formula, space group, case, theory, valence band maximum below the vacuum level [eV]
K3Cl2Br, Immm, "(001) surface, 13.8-Å-thick slab", PBE, 5.6